a Si vacancy with added H near the interface of HfO2/SiO2 on Si(001) (3.0 Å into the Si from interface 1, the upper (001) face of Si against SiO2) was studied in HSE06 (remark: one site in one model; this method missed its lab check), where its isotropic Si-29 hyperfine coupling of the atom with the most spin (charge state 0) equals -266.5 MHz. Within HSE06, O_C + H near the 4H-SiC/SiO₂ interface (polar faces) (4.2 Å from the SiO₂/4H-SiC(0001) Si-face interface (interface 1), on the 4H-SiC side) (remark: one site in one model; this method missed its lab check) is found to have an isotropic Si-29 hyperfine coupling of the atom with the most spin (charge state 0) of -441.3 MHz. an N-vacancy–2H complex near the interface of a Si₃N₄ overlayer on the polar Al₀.₂₅Ga₀.₇₅N faces (1.2 Å inside a-Si₃N₄, from interface 1, the metal face (0001) of Al₀.₂₅Ga₀.₇₅N against Si₃N₄) was studied in HSE06 (remark: one site in one model; this method missed its lab check), where its isotropic Si-29 hyperfine coupling of the atom with the most spin (charge state +2) equals -523.8 MHz. a silicon monovacancy near the interface of SiO₂ with the (111) face of silicon (0.7 Å deep in the Si from interface 2, site with 1 O and 3 Si bonds) was studied in HSE06 (remark: one site in one model; this method missed its lab check), where its isotropic Si-29 hyperfine coupling of the atom with the most spin (charge state -1) equals -365.3 MHz.